Within r2SCAN + spin-orbit coupling, Hg(HF)2(AsF6)2 (P-1) is found to have a r2SCAN band gap with spin-orbit coupling of 4.36 eV. Cs6HBr5 (C2/m) was studied in r2SCAN + spin-orbit coupling, where its r2SCAN band gap with spin-orbit coupling equals 3.62 eV. Within r2SCAN + spin-orbit coupling, monoclinic Rb₂(HF)(BF₄)F (#8) is found to have a r2SCAN band gap with spin-orbit coupling of 7.61 eV. Within r2SCAN + spin-orbit coupling, tetragonal K₂SnCl₂F₄ (#139) is found to have a r2SCAN band gap with spin-orbit coupling of 5.17 eV. rhombohedral TlCaSeBr (#160) was studied in r2SCAN + spin-orbit coupling, where its r2SCAN band gap with spin-orbit coupling equals 2.43 eV. tetragonal CuMg₂GaSe₄ (#121) was studied in r2SCAN + spin-orbit coupling, where its r2SCAN band gap with spin-orbit coupling equals 1.41 eV. Within r2SCAN + spin-orbit coupling, C12H13BF2O4 (P-1) is found to have a r2SCAN band gap with spin-orbit coupling of 2.82 eV. In experiments on GeS (Pnma), the band gap is 1.8 eV (300 K). Within r2SCAN + spin-orbit coupling, alpha-GeS is found to have a r2SCAN band gap with spin-orbit coupling of 1.31 eV. monoclinic Ca₂AgSbO₆ (#11) was studied in r2SCAN + spin-orbit coupling, where its r2SCAN band gap with spin-orbit coupling equals 0.90 eV. Within r2SCAN + spin-orbit coupling, rhombohedral RbAgB₂Br₈ (#148) is found to have a r2SCAN band gap with spin-orbit coupling of 3.88 eV. Na2ZnSbH (P21/m) was studied in r2SCAN + spin-orbit coupling, where its r2SCAN band gap with spin-orbit coupling equals 1.61 eV. Na2Zn(SeO4)2·2H2O (P-1) was studied in r2SCAN + spin-orbit coupling, where its r2SCAN band gap with spin-orbit coupling equals 4.10 eV. Hg2SiS4 (I-42m) was studied in r2SCAN + spin-orbit coupling, where its r2SCAN band gap with spin-orbit coupling equals 1.59 eV. Ba3BiN (Pm-3m) was studied in r2SCAN + spin-orbit coupling, where its r2SCAN band gap with spin-orbit coupling equals 0.07 eV. orthorhombic GaSbO₄ (#65) was studied in r2SCAN + spin-orbit coupling, where its r2SCAN band gap with spin-orbit coupling equals 1.94 eV. Within r2SCAN + spin-orbit coupling, cubic Ag₃(SO₄)F (#215) is found to have a r2SCAN band gap with spin-orbit coupling of 1.19 eV.